Calculated properties

When Ta on Hf's site next to a vacancy of Hf in HfZrO4 [Pc] (polar orthorhombic phase, Hf and Zr in alternate (001) planes, charge -3) is calculated with DFT (r2SCAN) (remark: such values missed their lab check), the initial-state ΔBE(O 1s) vs. defect-free crystal (single atom at r = 1.3 Å from defect center) is -0.56 eV, the initial-state ΔBE(O 1s) vs. defect-free crystal (single atom at r = 1.4 Å from defect center) is -0.69 eV, the initial-state ΔBE(O 1s) vs. defect-free crystal (single atom at r = 2.5 Å from defect center) is -0.90 eV, the initial-state ΔBE(O 1s) vs. defect-free crystal (single atom at r = 2.7 Å from defect center) is -0.20 eV, the initial-state ΔBE(O 1s) vs. defect-free crystal (single atom at r = 2.9 Å from defect center) is -0.20 eV and the initial-state ΔBE(O 1s) vs. defect-free crystal (single atom at r = 3.0 Å from defect center) is -0.11 eV.